Relaxed structures from a DFT study of F on O's site next to Y on Hf's site in HfSiO4 (I41/amd)

They can include metastable forms and reference structures, such as a clean host or a free molecule. Learned potentials proposed many of the starting structures, and made any amorphous part.

A periodic cell (FHf29O119Si30Y, charge +1, net moment 1 μB), relaxed in HSEsol:
180
Lattice="9.8199 3.2733 8.8908 3.2733 -9.8199 -8.8908 -3.2733 9.8199 -8.8908" pbc="T T T"
O -0.001 1.212 -15.899
Si 0.002 0.013 -14.818
O 1.202 -3.252 -14.4
O 1.211 0.035 -13.748
Hf 3.272 0 -13.336
Si -0.005 3.299 -13.342
O 3.27 -2.063 -12.92
O 3.288 2.066 -12.922
O 0.003 2.1 -12.265
O -0.004 4.499 -12.267
Si 3.271 -3.274 -11.852
Hf 0.009 0.062 -11.861
Si 3.292 3.274 -11.851
O 2.072 0.015 -11.445
O 4.488 -0.007 -11.443
O -2.085 6.555 -11.449
O 2.066 -3.267 -10.772
O 4.481 -3.283 -10.782
O 2.087 3.276 -10.777
O 4.523 3.294 -10.795
Si 3.325 -6.548 -10.369
Si 3.279 0.002 -10.373
Hf 0.004 3.301 -10.373
Hf 6.546 3.167 -10.269
O 6.546 -1.243 -9.962
O 0.011 1.243 -9.962
O -0.021 5.348 -9.959
O 6.548 1.155 -9.937
O 3.295 -7.757 -9.297
O 3.298 -5.344 -9.288
O 3.273 -1.207 -9.302
O 3.291 1.211 -9.303
O 3.242 5.332 -9.292
Hf 3.287 -3.273 -8.89
Si 6.548 -0.058 -8.869
Si 0.009 0.045 -8.885
Hf 3.259 3.271 -8.882
Si -0.02 6.554 -8.887
O 1.201 -3.268 -8.495
O 5.341 -3.286 -8.485
O 5.342 3.227 -8.456
O 7.75 3.231 -8.457
O 1.208 3.283 -8.486
O 5.349 -6.563 -7.819
O 1.217 0.01 -7.819
O 5.339 -0.027 -7.808
O 7.753 -0.031 -7.803
O 5.32 6.486 -7.826
O -1.221 6.55 -7.809
O 1.19 6.551 -7.816
Hf 3.297 -6.545 -7.413
Si 6.546 -3.287 -7.407
Hf 3.281 -0.004 -7.408
Si 6.547 3.248 -7.374
Si 0.002 3.276 -7.408
Hf 3.238 6.534 -7.407
O 3.26 -4.482 -7.002
O 3.266 -2.07 -7.007
O 3.269 2.059 -7.001
O 9.825 2.073 -6.993
O 3.276 4.471 -7
O 6.523 -4.499 -6.343
O 6.527 -2.076 -6.339
O 6.552 2.049 -6.308
O 0.025 2.06 -6.346
O 0.018 4.485 -6.339
O 6.545 4.479 -6.337
O -0.002 8.613 -6.33
Hf 6.533 -6.552 -5.93
Si 3.266 -3.274 -5.929
Hf 0.026 0.003 -5.932
Hf 6.548 -0.02 -5.911
Si 3.276 3.264 -5.925
Hf -0.011 6.545 -5.922
Hf 6.542 6.543 -5.896
O 4.478 -6.539 -5.522
O 2.07 -0.01 -5.518
O 4.481 -0.002 -5.515
O 8.613 0.02 -5.508
O 2.062 6.537 -5.52
O 4.478 6.537 -5.522
O 8.609 6.56 -5.523
O 2.053 -3.272 -4.862
O 4.471 -3.272 -4.857
O 8.574 -3.294 -4.946
O 2.071 3.266 -4.853
O 4.489 3.264 -4.86
O 8.612 3.307 -4.86
O 2.072 9.819 -4.854
Hf 6.537 -3.277 -4.447
Si 3.275 -0.004 -4.444
Si 9.818 0.074 -4.435
Hf 0.005 3.279 -4.448
Hf 6.553 3.264 -4.434
Si 3.271 6.525 -4.45
O 6.564 -5.343 -4.038
O 6.543 -1.211 -4.035
O -0.016 1.205 -4.041
O 6.553 1.202 -4.019
O -0.002 5.344 -4.038
O 6.548 5.342 -4.036
O 6.54 7.753 -4.037
F 9.826 -5.429 -3.526
O 3.262 -1.207 -3.37
O 3.273 1.2 -3.371
O 9.82 1.3 -3.382
O 3.279 5.324 -3.374
O 3.271 7.732 -3.378
O 9.818 -1.067 -3.304
Hf 3.251 -3.264 -2.965
Y 9.818 -3.198 -3.021
Si 6.546 -0.009 -2.956
Hf 3.289 3.26 -2.969
Si 6.547 6.548 -2.959
Hf 3.271 9.76 -2.959
O 5.352 3.263 -2.561
O 7.766 3.282 -2.558
O 5.325 9.818 -2.553
O 5.285 -3.28 -2.545
O 7.683 -3.26 -2.544
O 11.952 -3.254 -2.548
O 1.256 3.266 -2.547
O 1.183 -0.001 -1.885
O 5.337 -0.015 -1.885
O 7.752 -0.005 -1.877
O 5.339 6.543 -1.89
O 7.757 6.553 -1.892
Si 6.489 -3.279 -1.475
Hf 3.265 -0.004 -1.484
Hf 9.82 0.121 -1.49
Si 6.557 3.269 -1.492
Hf 3.275 6.514 -1.479
Si 6.533 9.825 -1.48
O 9.817 -4.56 -1.072
O 3.248 -2.059 -1.066
O 3.29 2.051 -1.071
O 9.825 2.116 -1.073
O 3.287 4.465 -1.071
O 9.816 -2.037 -0.895
O 6.518 -2.076 -0.395
O 6.558 2.062 -0.417
O 6.551 4.475 -0.423
O 6.541 8.617 -0.413
O 6.524 11.034 -0.408
Si 9.814 -3.421 0.041
Hf 0.012 0.002 0.01
Hf 6.531 -0.011 0
Si 3.285 3.258 -0.002
Hf 6.549 6.55 -0.008
O 2.064 -0.001 0.412
O 4.477 -0.006 0.412
O 8.614 0.011 0.398
O 4.48 6.531 0.411
O 8.615 6.55 0.409
O 11.037 -3.33 1.064
O 4.487 3.265 1.073
O 8.621 3.29 1.071
Hf 6.551 3.27 1.437
Si 3.271 -0.003 1.486
Si 9.818 -0.008 1.48
Hf 6.542 9.818 1.489
O 6.555 -1.22 1.889
O 6.549 1.198 1.887
O 6.549 5.317 1.862
O 6.546 7.751 1.864
O 9.811 -1.226 2.537
O 3.273 1.205 2.556
O 9.822 1.199 2.55
Si 6.545 6.534 2.925
Si 6.548 -0.014 2.958
O 5.333 3.221 3.363
O 7.769 3.215 3.361
O 7.79 6.528 3.945
O 7.751 -0.001 4.036
Hf 9.817 0.003 4.448
Si 6.551 3.086 4.365
O 9.806 2.066 4.857
O 6.547 2.042 5.558
Si 9.8 3.276 5.929
O 8.568 3.295 6.983

A periodic cell (FHf29O119Si30Y), relaxed in HSEsol:
180
Lattice="9.8199 3.2733 8.8908 3.2733 -9.8199 -8.8908 -3.2733 9.8199 -8.8908" pbc="T T T"
O -0.003 1.212 -15.898
Si 0.003 0.014 -14.816
O 1.207 -3.24 -14.414
O 1.214 0.033 -13.75
Hf 3.27 -0.001 -13.336
Si -0.008 3.287 -13.338
O 3.274 -2.061 -12.924
O 3.288 2.062 -12.921
O 0.003 2.087 -12.259
O -0.005 4.49 -12.264
Si 3.272 -3.272 -11.854
Si 3.287 3.274 -11.853
Hf 0.007 0.034 -11.847
O 2.075 0.013 -11.444
O 4.488 -0.003 -11.441
O -2.085 6.554 -11.449
O 2.072 -3.258 -10.773
O 4.484 -3.279 -10.786
O 2.084 3.273 -10.777
O 4.518 3.301 -10.797
Si 3.32 -6.549 -10.376
Si 3.279 0.003 -10.37
Hf 0.001 3.286 -10.373
Hf 6.545 3.216 -10.261
O 6.544 -1.229 -9.963
O 0.009 1.223 -9.956
O -0.02 5.341 -9.959
O 6.546 1.176 -9.94
O 3.29 -7.755 -9.296
O 3.286 -5.342 -9.297
O 3.282 -1.202 -9.298
O 3.288 1.214 -9.303
O 3.246 5.334 -9.292
Hf 3.283 -9.812 -8.88
Hf 3.271 -3.274 -8.892
Si 0.007 0.01 -8.889
Si 6.547 -0.038 -8.874
Hf 3.26 3.276 -8.882
Si -0.01 6.55 -8.889
O 5.338 -3.281 -8.489
O 1.212 -3.245 -8.47
O 5.339 3.228 -8.453
O 7.752 3.231 -8.454
O 1.207 3.278 -8.487
O 5.338 -6.559 -7.822
O 1.215 0 -7.818
O 5.34 -0.014 -7.809
O 7.754 -0.023 -7.81
O -1.214 6.549 -7.815
O 1.201 6.552 -7.82
Hf 3.263 -6.542 -7.416
Si 6.54 -3.282 -7.409
Hf 3.28 -0.004 -7.408
Si 0.001 3.274 -7.409
Si 6.546 3.253 -7.375
Hf 3.271 6.54 -7.411
O 3.266 -4.48 -7.001
O 3.278 -2.065 -7
O 3.265 2.061 -7
O 9.828 2.076 -6.996
O 3.276 4.472 -7
O 6.52 -4.496 -6.347
O 6.524 -2.07 -6.342
O 6.55 2.049 -6.312
O 0.024 2.058 -6.349
O 0.018 4.486 -6.345
O 6.543 4.47 -6.325
O 0.003 8.614 -6.333
Hf 6.52 -6.549 -5.934
Si 3.27 -3.273 -5.928
Hf 0.024 0.001 -5.931
Hf 6.55 -0.016 -5.914
Si 3.274 3.266 -5.925
Hf -0.002 6.545 -5.928
Hf 6.542 6.544 -5.932
O 4.471 -6.548 -5.522
O 2.071 -0.009 -5.518
O 4.482 0.002 -5.514
O 8.616 0.032 -5.522
O 2.066 6.542 -5.52
O 4.479 6.543 -5.518
O 8.606 6.555 -5.517
O 2.056 -3.271 -4.861
O 4.471 -3.274 -4.853
O 8.571 -3.29 -4.945
O 2.071 3.27 -4.852
O 4.488 3.265 -4.86
O 8.613 3.301 -4.859
O 2.069 9.825 -4.851
Hf 6.542 -3.279 -4.443
Si 3.276 -0.002 -4.443
Si 9.822 0.085 -4.448
Hf -0.002 3.275 -4.444
Hf 6.554 3.27 -4.436
Si 3.272 6.534 -4.449
O 6.542 -5.352 -4.048
O 6.545 -1.207 -4.037
O 0 1.198 -4.048
O 6.552 1.205 -4.023
O 0 5.346 -4.042
O 6.544 5.341 -4.036
O 6.539 7.757 -4.038
F 9.822 -5.412 -3.519
O 3.26 -1.206 -3.37
O 3.273 1.202 -3.37
O 9.823 1.298 -3.391
O 3.281 5.332 -3.373
O 3.271 7.742 -3.376
O 9.819 -1.07 -3.344
Hf 3.251 -3.269 -2.966
Y 9.817 -3.175 -2.971
Si 6.547 -0.005 -2.957
Hf 3.289 3.266 -2.969
Si 6.545 6.549 -2.966
Hf 3.27 9.778 -2.956
O 7.656 -3.299 -2.579
O 11.978 -3.29 -2.582
O 5.349 3.266 -2.56
O 7.762 3.282 -2.555
O 5.324 9.821 -2.551
O 5.272 -3.273 -2.535
O 1.269 3.273 -2.537
O 1.185 0.002 -1.882
O 5.335 -0.012 -1.889
O 7.747 0.007 -1.877
O 5.339 6.549 -1.891
O 7.754 6.551 -1.894
Si 6.493 -3.281 -1.482
Hf 3.269 -0.003 -1.482
Hf 9.821 0.016 -1.471
Si 6.554 3.271 -1.49
Hf 3.272 6.524 -1.479
Si 6.534 9.827 -1.481
O 3.246 -2.061 -1.067
O 3.29 2.055 -1.069
O 9.824 2.082 -1.072
O 3.291 4.472 -1.069
O 9.817 -4.544 -1.038
O 9.816 -2.024 -0.976
O 6.531 -2.074 -0.404
O 6.546 2.067 -0.412
O 6.548 4.479 -0.422
O 6.543 8.619 -0.415
O 6.529 11.037 -0.41
Si 9.815 -3.3 0
Hf 6.547 -0.009 -0.001
Si 3.276 3.263 0
Hf 6.546 6.553 -0.007
O 2.066 0.002 0.412
O 4.48 -0.005 0.409
O 8.604 0.033 0.422
O 4.478 6.54 0.411
O 8.614 6.546 0.407
O 8.607 -3.309 1.081
O 11.023 -3.306 1.081
O 4.48 3.27 1.075
O 8.618 3.28 1.072
Hf 6.547 3.275 1.44
Si 3.276 -0.001 1.483
Si 9.818 0.007 1.484
Hf 6.547 9.822 1.485
O 6.549 -1.212 1.891
O 6.537 1.209 1.894
O 6.546 5.324 1.864
O 6.546 7.754 1.865
O 9.811 -1.208 2.549
O 3.275 1.207 2.554
O 9.821 1.209 2.565
Si 6.545 6.539 2.934
Si 6.544 -0.006 2.959
O 5.327 3.235 3.367
O 7.764 3.23 3.365
O 7.791 6.531 3.945
O 7.746 0.008 4.04
Hf 9.816 0 4.444
Si 6.546 3.105 4.369
O 9.804 2.064 4.865
O 6.544 2.058 5.559
Si 9.803 3.277 5.93
O 8.571 3.303 6.985
